1. hydroxylated monoclinic HfO2(-111) surface (2.3 terminal OH/nm², 2.3 bridging OH/nm²), surface Hf atom (bonded to 6 O, and to Cl of the adsorbate; 1.6 Å below the adsorbate-free surface's top heavy atom; one of 3 alike) beside reacted SiCl4 (split into Cl3Si (on Hf and O) and Cl (on Hf)), coverage 0.76 per nm²: HSE06 ΔSCF on r2SCAN+rVV10 geometries (remark: its lab check passed, but had no case like this; other products may be lower; less sure for a transition metal in a compound) Hf 4f7/2 BE shift from the substrate signal 0.35 eV